Pd5HgAs (space group P4/mmm, No. 123), neutral point defect Hg_Pd (11-fold site), 28 atoms per supercell
functional: PBEsol
density of states within about 0.4 eV of the Fermi level: 0.311 states/eV per atom

HfNb2TiO8 (space group C2), neutral Nb vacancy, 36-atom cell
functional: HSE06
density of states within about 0.4 eV of the Fermi level: 0.086 states/eV per atom
largest spin moment on one atom: 0.176 μB

PdZn2F6 (space group P-31m), neutral H interstitial, 27-atom cell
functional: r2SCAN
remark: doubtful: a missing or small moment may come from starting with too little spin, or none
density of states within about 0.4 eV of the Fermi level: 0.452 states/eV per atom

MgTi2C (space group R3m, No. 160), point defect N_C, 1 of 7 replaced
functional: HSE06
density of states within about 0.4 eV of the Fermi level: 0.452 states/eV per atom

Pt2B (space group P63/mmc, No. 194), point defect Li_Pt, 1 of 16 replaced
functional: LAK
density of states within about 0.4 eV of the Fermi level: 0.404 states/eV per atom

Fe6CoGe (space group R-3m), Cr substituting for Fe (next to 3 Co, 10 Fe and 1 Ge), 1 in 24
functional: PBEsol
remark: doubtful
density of states within about 0.4 eV of the Fermi level: 0.894 states/eV per atom
spin polarisation near the Fermi level: -20.37 %
net spin moment of the cell: 55.68 μB
largest spin moment on one atom: 2.418 μB

Ir2AgZn9 (space group P4/mmm, No. 123), point defect Cd_Zn (site 1 of 4), 1 of 36 replaced
functional: r2SCAN+rVV10
density of states within about 0.4 eV of the Fermi level: 0.276 states/eV per atom

Sr2Pd4ZnSi3 (space group P-4m2)
functional: r2SCAN-L
density of states within about 0.4 eV of the Fermi level: 0.501 states/eV per atom

Ti6C5F (space group C2/m, No. 12), point defect N_C (site 2 of 3), 1 of 20 replaced
functional: LDA
density of states within about 0.4 eV of the Fermi level: 0.333 states/eV per atom

Sr2MgAg (space group Fm-3m), La substituting for Sr, 1 in 16
functional: rSCAN
density of states within about 0.4 eV of the Fermi level: 0.794 states/eV per atom

HfZrCN (space group P3m1, No. 156), point defect Ta_Hf (next to 6 C), 1 of 8 replaced
functional: HISS
density of states within about 0.4 eV of the Fermi level: 0.216 states/eV per atom

Na2NiH4 (space group I4/mmm, No. 139)
functional: HSE12
density of states within about 0.4 eV of the Fermi level: 0.122 states/eV per atom

Sr8Pd5Au (space group I-4, No. 82), neutral point defect Au_Pd (site 2 of 2), 28 atoms per supercell
functional: HSE06
density of states within about 0.4 eV of the Fermi level: 0.439 states/eV per atom

NbRhSi (space group Pnma, No. 62), point defect Au_Rh, 1 of 8 replaced
functional: GAM
density of states within about 0.4 eV of the Fermi level: 0.461 states/eV per atom

HfTiNi4 (space group F-43m, No. 216)
functional: HSEsol
density of states within about 0.4 eV of the Fermi level: 0.624 states/eV per atom

Pt3RhNi2Al6 (space group I4mm)
functional: PBEsol
density of states within about 0.4 eV of the Fermi level: 0.386 states/eV per atom
highest zone-centre vibration of the computed cell: 359.5 cm⁻¹

NbMo3S3Se5 (space group Cm, No. 8), point defect N_S (next to 2 Mo and 1 Nb), 1 of 6 replaced
functional: GFN1-xTB (tight binding)
remark: doubtful: it relaxed to a cell whose proportions differ from the given one's by over 8%
density of states within about 0.4 eV of the Fermi level: 0.447 states/eV per atom

VFe8 (space group I4/mmm, No. 139)
functional: r2SCAN
remark: doubtful
density of states within about 0.4 eV of the Fermi level: 0.604 states/eV per atom
spin polarisation near the Fermi level: -39.34 %
largest spin moment on one atom: 2.654 μB

Ti5Cu3 (space group P4/mmm, No. 123)
functional: HSE06
density of states within about 0.4 eV of the Fermi level: 0.601 states/eV per atom

LaNbSi3 (space group P63/mmc, No. 194), neutral point defect Va_Nb, 30 atoms per supercell
functional: SCAN+rVV10
density of states within about 0.4 eV of the Fermi level: 0.393 states/eV per atom

Ca2Zn2In (space group P4/mbm, No. 127)
functional: optPBE-vdW
density of states within about 0.4 eV of the Fermi level: 0.602 states/eV per atom

cubic Laves phase YbRh2, neutral point defect Va_Yb, 24 atoms per supercell
functional: HSE06
density of states within about 0.4 eV of the Fermi level: 0.871 states/eV per atom
spin polarisation near the Fermi level: -1.04 %
largest spin moment on one atom: 0.983 μB

CoFePd3Ni3 (space group P4mm, No. 99)
functional: PBEsol
density of states within about 0.4 eV of the Fermi level: 1.224 states/eV per atom
spin polarisation near the Fermi level: -67.03 %
largest spin moment on one atom: 3.040 μB

Pd9ZnBi2 (space group P4/mmm, No. 123), point defect Cd_Pd (site 4 of 4), 5.56% Cd substitution
functional: r2SCAN+D3(BJ)+SOC
density of states within about 0.4 eV of the Fermi level: 0.387 states/eV per atom

La4Pd3PtP2As2O4 (space group Fmm2, No. 42)
functional: MS-B86bl
density of states within about 0.4 eV of the Fermi level: 0.376 states/eV per atom

Zr2ZnN (space group P63/mmc, No. 194), neutral point defect Va_N, 32 atoms per supercell
functional: r2SCAN
density of states within about 0.4 eV of the Fermi level: 0.501 states/eV per atom

ZrMnZn4 (space group F-43m, No. 216)
functional: PBEsol
density of states within about 0.4 eV of the Fermi level: 0.416 states/eV per atom
spin polarisation near the Fermi level: -74.23 %
largest spin moment on one atom: 2.125 μB

TiV3Mo4Pd4 (space group I4mm, No. 107)
functional: r2SCAN-L
density of states within about 0.4 eV of the Fermi level: 0.848 states/eV per atom
energy of mixing from VMoPd and TiMoPd in the P4/nmm structure: -5.938 meV/atom

1T'-TaTe2 (space group C2/m), As substituting for Te (site 2 of 3), 1 in 18
functional: r2SCAN
remark: doubtful: the cells may differ in a second way, such as a distortion that only some of them made, so their differences needn't come from the stated change
density of states within about 0.4 eV of the Fermi level: 0.371 states/eV per atom

YbNi2Si2 (space group I4/mmm, No. 139), neutral point defect Va_Si, 25 atoms per supercell
functional: BEEF-vdW
density of states within about 0.4 eV of the Fermi level: 0.629 states/eV per atom

TiIrGe (space group P-62c, No. 190), point defect Hf_Ti, 1 of 12 replaced
functional: rev-vdW-DF2
density of states within about 0.4 eV of the Fermi level: 0.445 states/eV per atom

Pt8Au (space group I4/mmm), neutral N interstitial, 27-atom cell
functional: OFR2
density of states within about 0.4 eV of the Fermi level: 1.268 states/eV per atom